crystal; symmetry; method; remark; energy of mixing from Lu3In5 and Hf3In5 in the Cmmm structure [meV/atom]
orthorhombic Hf1 In5 Lu2; Cmmm; OFR2; doubtful: it includes the strain energy of another functional's geometry; 15.10